First-principles data

Task: estimate the r2SCAN with HSE06 band edges result for BeLiN (P2$_{1}$/c).
Answer: p-type Fermi-level pinning energy relative to the valence band maximum 0.69 eV and n-type pinning energy below the conduction band minimum -0.11 eV